Simulation summary

r2SCAN + harmonic transition-state theory predicts that an O vacancy near the interface of amorphous SiO2 on amorphous InGaZnO4 (5.9 Å into the amorphous SiO2 from interface 2, total charge 0, reaction: Si-Si + H2O → Si-OH + H-Si) (remark: one path at one site in one model; only H's modes are counted; no tunnelling; not checked against measurements) has a k<sub>H</sub>/k<sub>D</sub> for the forward reaction at 125 °C of 4.2, a k<sub>H</sub>/k<sub>D</sub> for the forward reaction at 400 °C of 2.5, a k<sub>r</sub>,H/k<sub>r</sub>,D at 125 °C of 2.3 and a k<sub>r</sub>,H/k<sub>r</sub>,D at 400 °C of 1.8.
B3LYP-D4/C-PCM predicts that the first transition state in the aqueous cleavage of the Si-N bond of Si(NHSiH3)2F-NHSiH3 (a cluster model of silicon nitride) by two HF (3 further explicit waters, etchant at 1 mol/L, its parts already together, associative path; at this point: Si-F forms) has a length of the Si–N bond to the leaving group of 1.683 Å, a magnitude of the imaginary wavenumber of 60 cm-1, a forming Si–F bond distance of 2.741 Å and an angle of the bond being formed to the leaving-group bond of 74 deg.
HSE predicts that an N vacancy near the Si<sub>3</sub>N<sub>4</sub>/GaN interface, polar faces of GaN (1.4 Å into the amorphous Si3N4 from interface 2, the N face, (000-1), of GaN against Si3N4, at a site bonded to 3 Si, Fermi level at the VBM of GaN, against N2 molecules) (remark: one site in one model; not checked against measurements) has a formation energy for a defect charge of +1 of 0.00 eV and a formation energy for a defect charge of 0 of 3.30 eV.
r2SCAN+rVV10 on r2SCAN geometries gives a single interstitial Ru atom in a-MgSiO<sub>3</sub> (charge +1, Fermi level at mid-gap, mean over cells' lowest sites) (remark: not checked against measurements; a learned potential made the glass; the glass settled further in some cells) a formation energy with μ_Ru = E(bulk Ru) of 3.49 eV and a solution energy referenced to the isolated Ru atom of -3.18 eV.
PBE0-D3(BJ)/SMD//B3LYP-D4 predicts that the aqueous cleavage of the Hf-O bond of Hf(OH)3-OAl(OH)2(H2O) (a cluster model of doped or mixed HfO2) by HCl (3 further explicit waters, etchant at 1 mol/L, its parts already together, a path on which the metal first binds the new group) (remark: this method missed its lab check; the change with temperature is unreliable; the metal has fewer neighbors than in many solids, so may react far more easily than its film; the metal may hold too few waters; ωB97M-V's barriers on metals are below measured ones; forms with a further bridge, which can be much lower, were left out) has a log₁₀(k<sub>TST</sub>/s⁻¹) per bond (80 °C, [preassociated etchant] = 1 M) of 4.0.
r²SCAN gives an O vacancy near the interface of amorphous Al2O3 on amorphous In3GaZn2O8 (2.6 Å into the amorphous In3GaZn2O8 from interface 1, at a site bonded to 3 In + 1 Zn, Fermi level at the VBM of amorphous In3GaZn2O8, against O2 molecules) (remark: one site in one model; not converged with the cell's size; not checked against measurements) a formation energy for a defect charge of +1 of 2.43 eV.
PBEsol on r2SCAN+rVV10 geometries gives a Pb-site vacancy defect within a 180° ferroelectric domain wall lying in the (100) plane of tetragonal PbTiO<sub>3</sub> (with a and b clamped to SrTiO3, charge -2, defect at (0, 0, 0) of the non-polar parent's cell, one defect per 65 Å² of wall, wall moving held flat) (remark: not checked against measurements; uncorrected for its images' field, which can attract the wall) an E<sub>a</sub> for the wall step through the defect, easier direction of 0.248 eV, a ΔE‡ of the domain-wall step through the defect, harder direction of 0.361 eV, an overall migration barrier of the domain wall past the defect in the easier direction of 0.492 eV and an overall DW propagation barrier across the defect site (harder direction) of 0.493 eV.
scalar-relativistic ωB97M-V predicts that an isolated pair of neutral Cr and Ru atoms (lowest electronic state found, head-on collision, by centre-of-mass energy) (remark: not checked against measurements) has an internuclear separation at closest approach for E = 1 eV of 1.594 Å, an internuclear separation at closest approach for E = 3 eV of 1.515 Å, an internuclear separation at closest approach for E = 10 eV of 1.378 Å, an internuclear separation at closest approach for E = 30 eV of 1.215 Å, an internuclear separation at closest approach for E = 100 eV of 0.998 Å and an internuclear separation at closest approach for E = 300 eV of 0.797 Å.
LAK on r2SCAN geometries gives a Ga atom (bonded to 4 O at 1.84 to 1.86 Å) in low-density amorphous InGaZnO<sub>4</sub> (5.24 g/cm³) (defect-free, quenched sample 4) (remark: such values missed their lab check; a learned potential made the glass) a ⁷¹Ga quadrupolar coupling constant C_Q of 8.2 MHz.
transition-state theory on r2SCAN+rVV10 gives the reaction Hf(NMe2)4 → C8H23HfN4* + H* (by C-H scission; Hf(NMe2)4 = tetrakis(dimethylamido)hafnium) at a full inhibitor layer of trimethylamine (bound by NMe3 → C3H8N* + ½ H2; 3.2 per nm²), less one molecule per cell, on clean (0001) facet of Ru (1.57 nm² cell, gas at 10 Pa) (remark: not checked against measurements; assumes that the H is carried off; with estimated vibrations) a log10 of the net turnover frequency in s⁻¹ at 150 °C, neglecting competing reactions of -1.3, a log10 of the net turnover frequency in s⁻¹ at 250 °C, neglecting competing reactions of -2.4 and a log10 of the net turnover frequency in s⁻¹ at 350 °C, neglecting competing reactions of -3.0.
RPBE gives Si-for-Co substitution at the Σ5 (310)[001] STGB of fluorite CoSi<sub>2</sub> (one antisite atom per 0.89 nm²) (remark: not checked against measurements; the host has moments that may be an artifact; the fracture surfaces are metastable) an E<sub>seg</sub>(free surface) − E<sub>seg</sub>(interface) per antisite atom in the Rice-Wang model, with E<sub>seg</sub> negative if bound and the most stable site on either fracture surface of -0.93 eV.
rev-vdW-DF2 on r2SCAN+rVV10 geometries predicts that the reaction Si-CH3 + HCl → Si-Cl + CH4 of one molecule with one Si-CH3 bond in hydrogenated amorphous silicon carbide (SiC:H) with 42% H (modelled as Si40C44H60) (at one 1.89 Å bond picked for a low product, with the attacked Si bonded to 4 C, and the leaving C to 3 H and 1 Si at angles of 104°, 109° and 122° to the bond) (remark: barely checked against measurements; the glass is a bond-switching model; probably about 0.2 eV too low, to judge by coupled cluster on molecules; the highest of 2 saddles) has a transition-state energy relative to the gas-phase molecule and pristine glass of 1.32 eV and an activation energy E<sub>a</sub> from the lowest-energy pre-reaction state at the bond of 1.63 eV.
r2SCAN+rVV10 predicts that one CO molecule in amorphous SiCN:H dielectric whose H atomic fraction is 21% (represented by Si<sub>46</sub>N<sub>32</sub>C<sub>26</sub>H<sub>28</sub>) (at one cell's lowest site, centred 2.65 Å from the nearest atom of the undisturbed glass, closest contact C to H 2.53 Å) (remark: not checked against measurements; the glass is a bond-switching model; for the intact gas, which may also react with the glass) has a ΔE<sub>sol</sub> (free gas → dissolved state, negative if exothermic) of -0.32 eV and a zero-point energy correction to the solution energy of 0.02 eV.
r2SCAN+rVV10 predicts that an Y_Hf + V_O complex at the (110)-plane 180° domain wall in Pca2₁ orthorhombic HfO<sub>2</sub> (with the tetragonal pattern reversed and the polar layers in register, charge +1, defect at (0, 0, 0) and (0.25, -0.25, 0.25) of the non-polar parent's cell, 3-fold O site, one defect per 73 Å² of wall) (remark: not checked against measurements; uncorrected for its images' field, which can attract the wall) has an E<sub>b</sub> to the domain wall (positive if attractive) of 1.075 eV and an abs(E<sub>domain</sub> 1 − E<sub>domain</sub> 2) of the defect of 0.001 eV.
ωB97M(2)//PBE0-D3(BJ) gives the gas-phase reaction Ni(EtCp)2 + H2O → Ni(EtCp)(OH) + EtCpH (remark: not checked against measurements; the barrier from the reactants' complex may be much higher) a ΔH^‡ at 298 K for one step, referenced to isolated reactants of 128.2 kJ/mol.
r2SCAN+rVV10 predicts that MgCp2 adsorbed on Ge(100)-(2×1), with one H on each dimer atom (coverage 0.78 per nm², intact) has an adsorption-induced deformation energy of the surface of 0.00 eV, a ΔE<sub>def</sub> of the adsorbate of 0.00 eV, an interaction energy between the distorted adsorbate and distorted surface of -0.50 eV and a nonlocal vdW term of the adsorption energy of -0.40 eV.